Calculated properties

Within HSE06 ΔSCF on r²SCAN+rVV10 geometries, an O atom (in C5H6HfO; bonded to H and Hf, and to Hf of the surface) of the adsorbed product of the step (O)2Hf(C5H5)(NMe2)* + H2O → (O)2Hf(C5H5)(OH)* + HNMe2 (earlier: HfCp(NMe2)3 binds at O-H and loses NMe2 as HNMe2, then the grafted group loses NMe2 as HNMe2 to another O-H) on hydroxylated monoclinic HfO₂(1̄11) surface (2.3 terminal OH/nm², 2.3 bridging OH/nm²) (surface coverage 0.76 nm⁻²) (remark: its lab check passed, but had no case like this; the product may have lower forms) is found to have an O 1s binding energy (referenced to the vacuum level of the adsorbate-free surface, calibrated to one measured line) of 536.54 eV and a ΔEB(O 1s) relative to the substrate line of 1.34 eV. A surface O atom (bonded to H and 2 Al, and to Zr of the adsorbate; donating an H bond to O; 1.3 Å below the adsorbate-free surface's top heavy atom) beside intact adsorbed ZrCl4 on amorphous Al2O3 with 7.2 OH per nm² (coverage 0.90 per nm²) was studied in HSE06 ΔSCF on r²SCAN+rVV10 geometries (remark: its lab check passed, but had no case like this; one small patch, and a learned potential made the glass; the surface is metastable, as it has a lower form; a bond of the surface opens), where its O 1s binding energy (referenced to the vacuum level of the adsorbate-free surface, calibrated to one measured line) equals 537.31 eV and its ΔEB(O 1s) relative to the substrate line equals 1.32 eV. A surface O atom (bonded to Si; accepting an H bond from N, accepting an H bond from O; level with the adsorbate-free surface's top heavy atom) beside reacted HNEtMe (turned into C3H10N (with H from the slab, with no bond to the surface)) on hydroxylated α-quartz SiO₂(0001) (9.7 geminal OH/nm²) (surface coverage 0.70 nm⁻²) was studied in PBEsol ΔSCF on r²SCAN+rVV10 geometries (remark: its lab check passed, but had no case like this; other products may be lower), where its O 1s binding energy (referenced to the vacuum level of the adsorbate-free surface, calibrated to one measured line) equals 536.19 eV and its ΔEB(O 1s) relative to the substrate line equals -1.79 eV.